Compound; Space group; Method; Remark; Result
NaMgVCl6; #163; r²SCAN+U; -; average vanadium spin moment with its induced spin polarisation included 2 μB
ErWO4Br; #2; r2SCAN meta-GGA; -; "average Bader volume of Er 13.2 Å³; average Bader volume of W 11.0 Å³; average Bader volume of O 15.8 Å³; average Bader volume of Br 35.0 Å³"
K2LaPaTe4; #10; r²SCAN+rVV10; -; "occupation n_3p per K atom 6.0; centroid of the occupied K 3p PDOS (EF = 0) -15.25 eV; occupation n_5d per La atom 1.9; occupation n_4f per La atom 0.2; centroid of the occupied La 4f PDOS (EF = 0) -2.61 eV; occupation n_6d per Pa atom 2.4"
Zn3In; #63; r2SCAN meta-GGA; -; enthalpy of formation 0.07 eV/atom
La5Ru2In; #140; r2SCAN meta-GGA; -; "average Bader volume of La 26.8 Å³; average Bader volume of Ru 28.0 Å³; average Bader volume of In 43.7 Å³"
CaPd5Au7; #44; r2SCAN meta-GGA; -; "Vzz(Ca) 0.76 ×10²¹ V/m²; asymmetry parameter of the electric field gradient at Ca 0.28; Ca quadrupolar coupling constant CQ (absolute value) 0.750 MHz; max. NQR freq. (Ca) 0.159 MHz"
Ag2Au2Zn; #15; r2SCAN meta-GGA; -; "unscreened intraband plasma energy 7.42 eV; minimum Drude plasma frequency over polarization directions 7.14 eV; −Re(ε)/Im(ε) at a wavelength of 633 nm 3.4; percentage of solar radiation absorbed by an opaque slab 15 %; luminous transmittance T_lum for a 10 nm thin film 42 %; hyperbolic bandwidth 0.00 eV"
CaMn2F6; P42/mnm; r²SCAN+U; -; "largest on-site spin moment (sphere-integrated) 4.27 μB; stabilization energy of the best altermagnetic state over the best competing magnetic state 0.0 meV per magnetic atom"
MoRh6Ga; #123; r2SCAN meta-GGA; -; enthalpy of formation -0.32 eV/atom
Pd2US4; #88; r2SCAN meta-GGA; -; volume per atom 19.6 Å3/atom
Sc4RhAl; #216; r2SCAN meta-GGA; -; "λ_dip (reflectance) 410 nm; dip reflectivity R_dip 44 %"
BaZn2Ga; #166; r2SCAN meta-GGA; -; "imaginary dielectric function ε2 (interband only) at 0.5 eV 48; imaginary dielectric function ε2 (interband only) at 0.75 eV 31; imaginary dielectric function ε2 (interband only) at 1 eV 20; imaginary dielectric function ε2 (interband only) at 1.25 eV 16; imaginary dielectric function ε2 (interband only) at 1.5 eV 17; imaginary dielectric function ε2 (interband only) at 2 eV 13"
Ba2SrAl2Sb4; #12; r²SCAN+rVV10; -; DOS-weighted average of E − E_VBM over occupied Sb 5p states -2.22 eV
La3Ag2Ga4; #12; r2SCAN meta-GGA; -; "Re εr at 633 nm wavelength -3.1; imaginary part of the dielectric function at 633 nm 23"
CaIn2Bi2; I4/mmm; r²SCAN+rVV10; -; calculated E_gap with SO coupling 0.00 eV
C7H10I2N2OSe; P-1; r²SCAN+rVV10; -; "occupation n_2p per C atom 2.6; DOS-weighted average of E − E_VBM over occupied C 2p states -5.26 eV; occupation n_1s per H atom 0.7; DOS-weighted average of E − E_VBM over occupied H 1s states -5.59 eV; occupation n_2p per O atom 4.6; DOS-weighted average of E − E_VBM over occupied O 2p states -3.72 eV"
ZnInON; #26; r2SCAN meta-GGA; -; "In quadrupolar coupling constant CQ (absolute value) 304 MHz; max. NQR freq. (In) 48.9 MHz; Vzz(O) 1.36 ×10²¹ V/m²; asymmetry parameter of the electric field gradient at O 0.39; O quadrupolar coupling constant CQ (absolute value) 0.841 MHz; max. NQR freq. (O) 0.245 MHz"
Zr2IrPt; #26; r2SCAN meta-GGA; -; mean interband ε″ (800–2500 nm) 33
RaPtAsO6; P312; r2SCAN meta-GGA; -; "Curie temperature TC 32 K; mean-field critical temperature 45 K; Curie–Weiss temperature 45 K; energy span of the magnon dispersion 52 meV"
C15H12N4O4S; #2; r²SCAN+rVV10; -; "Vzz(S) 17.3 ×10²¹ V/m²; asymmetry parameter of the electric field gradient at S 0.75; S quadrupolar coupling constant CQ (absolute value) 29.1 MHz; max. NQR freq. (S) 15.8 MHz"
Cs3Hg2NiF9; #164; r²SCAN+U; -; conduction-band effective mass 0.45 m_0
BaCrPdAs2; #119; r2SCAN meta-GGA; -; "ωp 2.46 eV; rms band velocity at the Fermi level 2.94 ×10⁵ m/s; electrical resistivity times electron MFP 26.2 ×10⁻¹⁶ Ω m²; lowest free-carrier plasma energy 0.55 eV; ħω_p (max) 2.98 eV; product of resistivity and electron mean free path along the most favourable axis 17.8 ×10⁻¹⁶ Ω m²"
SrCe2PN5; #140; r2SCAN meta-GGA; -; "occupation n_5d per Ce atom 1.6; DOS-weighted average of E − E_VBM over occupied Ce 5d states -3.27 eV; occupation n_4f per Ce atom 1.0; DOS-weighted average of E − E_VBM over occupied Ce 4f states -1.50 eV; occupation n_3p per P atom 1.1; DOS-weighted average of E − E_VBM over occupied P 3p states -5.26 eV"
BaIr2In2; I4/mmm; r2SCAN meta-GGA; -; volume per atom 23.5 Å3/atom
NiPt3; Cmmm; r2SCAN meta-GGA; -; "occupation n_3d per Ni atom 8.7; centroid of the occupied Ni 3d PDOS (EF = 0) -2.28 eV; occupation n_5d per Pt atom 9.0; centroid of the occupied Pt 5d PDOS (EF = 0) -3.62 eV"
GdDySe2I2; #25; HSE06 hybrid DFT; 4f levels left out; calculated bandgap 3.05 eV
Hf5MoFe4; #123; r2SCAN meta-GGA; -; "Fermi-level DOS projected onto Hf 5d orbitals (per eV per Hf atom) 0.29; Fermi-level DOS projected onto Mo 4d orbitals (per eV per Mo atom) 1.46; Fermi-level DOS projected onto Fe 3d orbitals (per eV per Fe atom) 0.57"
Ca2Co12P7; #174; r²SCAN+SOC; -; "magnetocrystalline anisotropy constant -0.16 MJ/m³; anisotropy energy E_ani -0.041 meV per magnetic atom; spin magnetization 0.35 T"
C24H26N4Ni2O16; #2; r²SCAN+rVV10; -; "H–O nearest-neighbor distance 0.98 Å; H–C nearest-neighbor distance 1.08 Å; C–O nearest-neighbor distance 1.25 Å; N–O nearest-neighbor distance 1.31 Å; N–C nearest-neighbor distance 1.34 Å; C–C nearest-neighbor distance 1.38 Å"
ScTiNi4Ga2; P-6m2; r2SCAN meta-GGA; -; "ωp 4.05 eV; rms band velocity at the Fermi level 3.39 ×10⁵ m/s; electrical resistivity times electron MFP 11.0 ×10⁻¹⁶ Ω m²; lowest free-carrier plasma energy 2.84 eV; ħω_p (max) 4.53 eV; product of resistivity and electron mean free path along the most favourable axis 8.88 ×10⁻¹⁶ Ω m²"
Sc12ZnAl3; #123; r2SCAN meta-GGA; -; "saturation magnetic polarisation Js 0.21 T; P(EF) 65 %"
Hf2Rh2Sn; #127; r2SCAN meta-GGA; -; "Fermi-level DOS projected onto Hf 5d orbitals (per eV per Hf atom) 0.31; Fermi-level DOS projected onto Rh 4d orbitals (per eV per Rh atom) 0.19; Fermi-level DOS projected onto Sn 5s orbitals (per eV per Sn atom) 0.029; Fermi-level DOS projected onto Sn 5p orbitals (per eV per Sn atom) 0.12"